DFT results

crystal & symmetry & method & result \\
\hline
CoIr4Ga3 & I4/mmm & DFT (r2SCAN) & mean interband ε2 from 800 to 2500 nm 18 \\
Zr3AuN & Cmcm & DFT (r2SCAN) & interband ε2 (3 eV) 10; interband ε2 (5 eV) 9.2 \\
Ca(BF$_{4}$)$_{3}$ & P6$_{3}$/m, #176 & DFT (r2SCAN) & mean Bader basin volume (Ca) 11.3 Å³; mean Bader basin volume (B) 1.0 Å³; mean Bader basin volume (F) 14.7 Å³ \\
CuB2C8N8 & C2/m & r2SCAN+rVV10 shifted to the HSE06 gap & refractive index at long wavelengths 1.58; electronic permittivity 2.51; refractive index at 589 nm 1.60; birefringence at long wavelengths 0.018; birefringence at 589 nm 0.018; Abbe number 64 \\